First-principles data

## Rb2TiCl6 [R-3], on the lattice of Rb2ZrCl6
HSE06 results
calculated minimum direct band gap: 3.662 eV

## tetragonal CdTa8 [I4/mmm]
PBEsol results
second-order elastic constant C33: 266.2 GPa
second-order elastic constant C44: 90.38 GPa
ν_H: 0.418

## rhombohedral HgS4TeZn4 [R3m]
r²SCAN results
volume per atom: 22.5 Å³ per atom

## orthorhombic IrRu3 [Pmm2]
HSE06 results
remark: doubtful: it includes the strain energy of another functional's geometry
ΔE (vs. P63/mmc phase): 12.36 meV per atom

## cubic AuO6ScSr2 [Fm-3m]
MACE-MPA-0 (machine-learned potential) results
bulk modulus: 140 GPa

## trigonal F6Tl2Zr [P-3m1], +1% (0001) biaxial strain
HSE06 results
calculated minimum direct band gap: 6.316 eV

## orthorhombic GeHfO8Sn2 [Cmm2]
PET-OMAD-S (machine-learned potential) results
bulk modulus: 203 GPa

## MgCd3S2Se2 [R3m], at 4.5 GPa
r2SCAN+D3(BJ)-ATM results
calculated E_g: 1.48 eV

## monoclinic Al8CaCdO14 [C2], ε_[010] = -0.75%, uniaxial
PBEsol results
static dielectric constant ε_0: 15.9

## tetragonal Al2As3B [I-4m2], +0.75% (001) biaxial strain
HSE06 results
calculated minimum direct band gap: 1.599 eV

## rhombohedral CaGeIn4O8 [R3m]
TM results
calculated minimum direct band gap: 1.761 eV

## orthorhombic Ag2GaInO4 [Pmma]
PET-OMat-S (machine-learned potential) results
lowest q = 0 optical phonon frequency ν_opt (minus sign if imaginary): 29.60 cm-1
κ_l,avg (300 K): 8.250 W m⁻¹ K⁻¹
orientation-averaged phonon thermal conductivity at room temperature for isotopically pure material: 8.285 W m⁻¹ K⁻¹